- CsNbOF4 in C2: hybrid DFT (HSE06) calculated least direct gap 6.39 eV